DFT-r2SCAN gives SrCaAgZn (Amm2, no. 38) a mean Bader atomic volume of strontium of 22.9 Å^3, a mean Bader atomic volume of calcium of 18.1 Å^3, a mean Bader atomic volume of silver of 39.3 Å^3 and a mean Bader atomic volume of zinc of 36.2 Å^3.